PdNi (C2/m) / EAM (force field) / Voigt–Reuss–Hill shear modulus 44.42 GPa / Young's modulus (Voigt–Reuss–Hill average) 121.7 GPa / Poisson's ratio (Voigt–Reuss–Hill average) 0.369 / vL (polycrystal) 4.528 km/s / polycrystalline transverse sound velocity 2.062 km/s / θD from elastic constants 293.4 K
Ga6AlP2As5 (R3m) / PET-OMAD-S (machine-learned potential) / formation energy from the elements -0.35 eV atom⁻¹
Mg₂CdPAs (P3m1, No. 156), Cu_{Cd}, 1 of 6 replaced / PET-MAD-S 1.6 (machine-learned potential) / substitutional energy 0.34 eV
chalcopyrite CdGeAs2 (I-42d), (110) surface, 4.2 Å film / HSEsol / electron affinity χ 4.25 eV
orthorhombic PdSn, (001) surface plane, d_slab = 12.6 Å / DFT (PBE) (remark: doubtful: it includes the strain energy of another functional's geometry) / surface energy per unit area 1.00 J/m²
NbW2MoSe8 (P-6m2), Bi substituting for W, 25% Bi / DFT-LDA / N(E) within ~0.4 eV of EF 0.310 states/eV per atom
MgZnO2 (Pmc21), (010) surface, 11.2 Å film / optB88-vdW / electron affinity χ 3.18 eV
anatase-type tin(IV) oxide (I4₁/amd, No. 141), (100) surface plane, d_slab = 4.0 Å / HSE06@PBE / calculated energy band gap 3.57 eV; vs measured: bulk SnO2 (tetragonal): band gap 3.6 eV (bulk value)
ordered W₀.₅Mo₀.₅O₂ (Cm, No. 8) / PET-MAD-S 1.6+D3(BJ) (machine-learned potential) / Voigt–Reuss–Hill shear modulus 71.46 GPa / Young's modulus (Voigt–Reuss–Hill average) 176.8 GPa / Poisson's ratio (Voigt–Reuss–Hill average) 0.237
In₂GaSeS₃ (P3m1, No. 156), freestanding sheet, number of layers: 2 / DFT-LDA / N(E) within ~0.2 eV of EF 0.418 states/eV per atom
HfNb2Zr3C3N3 (P31m), (10-10) surface, 14.3 Å film / DFT (PBE) / calculated energy band gap 0.00 eV
NiZnAl₄ (I422, No. 97), (100) surface plane, d_slab = 12.1 Å / DFT (PBEsol) / surface energy per unit area 1.32 J/m²
ordered Ga₀.₂₅Al₀.₇₅N (Cm, No. 8), neutral V_{N} (site 6 of 8), supercell size: 32 atoms, reference: pure elements / PET-OMat-S (machine-learned potential) / formation energy 4.13 eV
ordered Hf₀.₅Zr₀.₅ (C2/m, No. 12) / PW91 / N(E) within ~0.4 eV of EF 1.026 states/eV per atom
SrMg (Cmmm) / PBE+D3(BJ) (remark: doubtful: it includes the strain energy of another functional's geometry) / enthalpy of mixing ΔH_mix with respect to pure P63/mmc strontium and P63/mmc magnesium -53.65 meV per atom
TiCrO4 (Cmmm), (010) surface, 13.0 Å film / revPBE+U / magnetic moment per atom 0.33 μB per atom
Si₃Ge₂Sn (P3m1, No. 156), neutral V_{Sn}, +1% biaxial strain in the (0001) plane of the ordered structure, 24-atom supercell, referenced to the pure elements / r2SCAN meta-GGA (remark: doubtful: it includes the strain energy of another functional's geometry) / formation energy 2.11 eV
FeCo3 (P-6m2), (11-20) surface, 7.4 Å film / DFT (PBEsol) / N(E) within ~0.2 eV of EF 0.853 states/eV per atom / highest spin moment of any atom 2.830 μB
SiSn (Imm2), (100) surface, 4.2 Å film, hydrogen-capped / DFT (PBEsol) / slab thickness between the outermost non-H nuclei 2.417 Å / minimum interatomic distance excluding H atoms 2.334 Å
RuCu₂Al₆ (P-3m1, No. 164), Pd_{Ru}, 1 of 4 replaced / WC / N(E) within ~0.4 eV of EF 0.359 states/eV per atom
millerite (NiS) (R3m), neutral Ni interstitial, 30-atom cell, Ni-rich / r2SCAN meta-GGA (remark: doubtful: it includes the strain energy of another functional's geometry) / formation energy 1.13 eV
Ga₃Sb₂As (Imm2, No. 44), neutral Hᵢ, supercell size: 30 atoms, reference: pure elements / DFT (PBEsol) / formation energy 1.37 eV
Al₇InP₄As₂Sb₂ (Cm, No. 8) / DFT (PBEsol) / average distance between In and its 4 nearest neighbours 2.587 Å / average distance between Al and its 4 nearest neighbours 2.477 Å
Ca4Bi2O (I4/mmm) / r2SCAN meta-GGA / V/N 26.6 A^3/atom
GeIn₂Te₄ (R3m, No. 160), freestanding sheet, number of layers: 2 / rev-vdW-DF2 (remark: doubtful) / work function Φ 5.31 eV
WPdSi (Pnma, No. 62), (010) surface plane, d_slab = 3.6 Å / DFT (PBE) / surface energy per unit area 1.85 J/m²
TaNbRu2 (P4/mmm) / DFT (PBEsol) (remark: without LO-TO splitting) / top zone-centre optical mode 208 cm⁻¹
Al2PAs (R3m), (11-20) surface, 9.9 Å film / DFT (PBEsol) / IP 5.50 eV
rock-salt InN (Fm-3m), (110) surface, 6.6 Å film / r2SCAN meta-GGA / surface energy per unit area 1.75 J/m²
LaY₂LuO₆ (P3m1, No. 156), Sn_{Lu}, 1 of 4 replaced / vdW-DF / calculated gap between the highest occupied and lowest unoccupied levels 0.127 eV
ordered Hf₀.₅Zr₀.₅O₂ (P2₁, No. 4), (100) surface plane, d_slab = 5.0 Å / DFT (PBEsol) / IP 7.37 eV
AlGaTeSe (P3m1, No. 156) / r2SCAN+D4 / formation energy from the elements -0.57 eV atom⁻¹